Q: What does MACE-MPA-0 (machine-learned potential) give for CdHg2In3Sb3O3 in Cm?
A: The bulk modulus B_0 is 23 GPa.

Q: What does DFT-PBEsol give for TaRu2Sb in P4/mmm?
A: The bulk modulus B_0 is 239 GPa.

Task: estimate the hybrid DFT (HSE06) result for FrLaO2 in P63/mmc.
Answer: bulk modulus B_0 70 GPa

Task: estimate the hybrid DFT (HSE06) result for NbTaWMo in Pmmm.
Answer: bulk modulus B_0 250 GPa